Computed values

When a thin film exposing the (001) face of Au2 Bi1 Sn1 (~8 Å slab cut parallel to {10-10} of the hexagonal parent structure, with Sb occupying the outermost Bi sites) is calculated with GGA-PBEsol, the N(E) within ~0.2 eV of EF is 0.464 states/eV per atom.

When a (0 0 1)-oriented Mn1 Sb1 Ti1 surface (space group P4/nmm) (thickness t = 6.0 Å) is calculated with GAM, the N(E) within ~0.2 eV of EF is 0.401 states/eV per atom.

When Mg-site Au (10-fold site) in Al4 Ba1 Mg8 (space group I4/mmm) (1-in-32 replacement) is calculated with GGA-PBEsol, the N(E) within ~0.4 eV of EF is 0.397 states/eV per atom.

When Pd-site Pt in In7 Pd3 (space group Im-3m) (1-in-12 replacement) is calculated with r²SCAN, the N(E) within ~0.4 eV of EF is 0.218 states/eV per atom.

We ran WC on Cl-site Te in Br2 Cl1 Cs4 H1 (space group P2/m) (1-in-4 replacement) (remark: doubtful: it includes the strain energy of another functional's geometry) and found that its ΔE_sub is 3.90 eV.

When a (1 0 0)-oriented Ag2 Ga2 Zn3 surface (space group C2/m) (thickness t = 4.3 Å) is calculated with LDA, the work function φ is 4.53 eV.

When a (1 0 0)-oriented Mg5 Zn4 surface (space group I4/mmm) (thickness t = 4.4 Å) is calculated with LDA, the calculated band gap Eg is 0.00 eV.

When Hf3 S5 Se3 Ti1 (space group Cm) is calculated with HSE06+D3(BJ), the calculated widest band gap in the vicinity of the Fermi level is 1.079 eV and the calculated electronic gap between occupied and empty levels is 1.079 eV.

We ran TM on the (100) surface of TiPd2Sn (space group I4/mmm) (4.3 Å film) and found that its work function φ is 4.37 eV.

When TiV3Mo8 (space group P-4m2) is calculated with r²SCAN, the net magnetic moment μ is 0.21 μB per atom.

We ran PBEsol+DMFT on Mo-site Pb in Mo1 Ni2 Ru2 (space group I4mm) (1-in-5 replacement) and found that its maximum dynamically screened moment of a d shell in the paramagnetic state is 0.290 Bohr magnetons and its maximum short-time (τ = 0) d-shell moment is 1.770 Bohr magnetons.

We ran vdW-DF-cx on a (1 0 0)-oriented Cs1 Ga1 H4 surface (space group Pnma) (thickness t = 4.9 Å) (remark: doubtful: it includes the strain energy of another functional's geometry) and found that its surface energy σ is 0.19 J/m2.